orthorhombic Mg₂ZnO₃ [#71] by r2SCAN meta-GGA -> electronic permittivity by r2SCAN 3.51